Computed values

With hybrid DFT (HSE06), we obtain for O at an interstitial site paired with a Hf dopant on a Si site in β-Si3N4 [#176] (total spin moment of 1 μB in the -1 charge state and 0 μB in the -2 charge state, with a metastable structure in the -2 charge state) (remark: one charge is never the lowest (negative U); such values missed their lab check) a lattice relaxation energy in charge state -1, starting from the relaxed structure of charge state -2 of 1.19 eV, a Huang–Rhys factor for lattice relaxation after the charge-state change -2 → -1, evaluated in charge state -1 of 31, a ħω_eff, charge state q = -1, along the -1/-2 configuration coordinate of 34 meV, a lattice relaxation energy in charge state -2, starting from the relaxed structure of charge state -1 of 1.55 eV, a Huang–Rhys factor for lattice relaxation after the charge-state change -1 → -2, evaluated in charge state -2 of 41 and a ħω_eff, charge state q = -2, along the -1/-2 configuration coordinate of 34 meV. With HISS, we obtain for a Si dopant on a Hf site in polar orthorhombic HfO2 [#29] (total spin moment of 0 μB in the 0 charge state and 1 μB in the -1 charge state, with a metastable structure in the 0 charge state) (remark: such values missed their lab check) a lattice relaxation energy in charge state 0, starting from the relaxed structure of charge state -1 of 2.32 eV, a Huang–Rhys factor for lattice relaxation after the charge-state change -1 → 0, evaluated in charge state 0 of 52, a ħω_eff, charge state q = 0, along the 0/-1 configuration coordinate of 42 meV, a ħω_eff, charge state q = -1, along the 0/-1 configuration coordinate of 27 meV and a free-to-bound emission linewidth at 0 K (hole capture in charge state -1) of 0.49 eV. Calculations on Hf on In's site next to interstitial O in InGaZnO4 [P2/m] (with its cations ordered, on the In site with 6 O neighbours at a mean 2.19 Å, net spin 0 μB at charge +1 and 1 μB at charge 0, in a metastable form at charge +1) with DD-r²SCAN (remark: a lower electronic state was found; one charge is never the lowest (negative U); from an extrapolated curve; such values missed their lab check) yield a lattice relaxation energy in charge state 0, starting from the relaxed structure of charge state +1 of 3.43 eV and a Huang–Rhys factor for lattice relaxation after the charge-state change +1 → 0, evaluated in charge state 0 of 95.